Calculated properties

Compound & System & Functional & Remark & Shortest Co-Al distance from the solute [Å] & Shortest Co-Ni distance from the solute [Å] & Shortest Co-Ta distance from the solute [Å] & Bader charge of the Co solute [e] & Hirshfeld magnetic moment of the Co solute [μB] & Voronoi volume of the Co solute [Å³] \\
\hline
substitutional Co on Al sites at the NiAl(110)/TaN(0001) interface (WC-type TaN, Ta-terminated) & minimum-energy site, areal solute density 1/1.51 nm⁻², commensurate 13:20 surface cells, θ = 16.1°, ε(TaN) = 1.5%, -0.6% & r2SCAN & an idealized interface, with no sites tried inside the TaN & 2.41 & 2.46 & 2.51 & -0.46 & 1.57 & 13.1 \\